DFT results

Within r2SCAN, La₂Pd₃ZnGe₄ [C222, orthorhombic] is found to have a density of states N(E) averaged over approximately EF ± 0.4 eV of 0.390 states/eV per atom. Aluminum-site gallium in Ag₂CuAl [P4mm, tetragonal] (site fraction 1/8) was studied in optPBE-vdW, where its density of states N(E) averaged over approximately EF ± 0.4 eV equals 0.255 states/eV per atom. TaNbVW₉ [Imm2, orthorhombic] was studied in r2SCAN+SOC, where its formation energy per atom equals -0.07 eV per atom. Within PBEsol, a neutral niobium-on-molybdenum antisite defect (next to 6 Nb and 2 Ti) in TiNb₅Mo₆ [Immm, orthorhombic] (24-atom host supercell) is found to have a density of states N(E) averaged over approximately EF ± 0.4 eV of 0.887 states/eV per atom. Within PBEsol, phosphorus-site silicon (site 2 of 2) in LiTiP₂O₇ (lithium titanium pyrophosphate) [P2₁, monoclinic] (site fraction 1/8) (remark: doubtful: the cell isn't fully relaxed) is found to have a substitution energy E_sub of -2.46 eV. CdCo₂F₆ (10-10) [P-31m, trigonal] (9.0 Å thick layer) was studied in r2SCAN+rVV10, where its largest on-site spin moment equals 2.694 μ_B. Ag substituting for Li in LiH3NI [P21] (1 in 12) was studied in r2SCANh, where its calculated largest spacing between adjacent energy levels near the Fermi level equals 4.785 eV and its calculated ε(lowest unoccupied) − ε(highest occupied) equals 4.785 eV. A neutral oxygen vacancy (site 1 of 4) in CrVP₂O₈F₂ [P-1, triclinic] (28-atom host supercell) was studied in r2SCAN0 (remark: doubtful), where its calculated largest spacing between adjacent energy levels near the Fermi level equals 3.615 eV. Sn₂GeN₄ [Imma, orthorhombic] was studied in LDA (remark: doubtful: it includes the strain energy of another functional's geometry), where its formation energy per atom equals -0.14 eV per atom. Within HSE06, Cd substituting for Nb (5-fold site) in Ba2Nb5O9 [P4/mmm] (1 in 10) is found to have a substitution energy E_sub of 3.15 eV. V₂WFe (110) [Fm-3m, cubic] (6.2 Å thick layer) was studied in LDA (remark: doubtful), where its density of states N(E) averaged over approximately EF ± 0.2 eV equals 1.147 states/eV per atom, its spin polarization near EF equals -8.81 % and its largest on-site spin moment equals 1.627 μ_B. Within HSE06, the (110) surface of SrPtO3 [Cmcm] (12.2 Å film) is found to have a calculated bandgap energy of 1.72 eV. Within r2SCAN, As substituting for O in cubic SrTiO3 [Pm-3m] (1 in 24) is found to have a total spin moment per cell of 1 μ_B and a largest on-site spin moment of 0.342 μ_B. The (110) surface of Ca2LaRh [Cmcm] (11.2 Å film) was studied in vdW-DF3-opt1 (remark: doubtful: it includes the strain energy of another functional's geometry), where its specific surface energy equals 0.93 J/m². Nb4Ni3PtSi8 [I-42m] was studied in SOGGA, where its density of states N(E) averaged over approximately EF ± 0.4 eV equals 0.543 states/eV per atom and its NbNiSi₂–NbPtSi₂ mixing energy (P4/nmm endmembers as reference) equals -7.250 meV atom⁻¹. Zr₄Ga₂BC [P2/m, monoclinic] was studied in HISS, where its calculated bandgap energy equals 0.00 eV.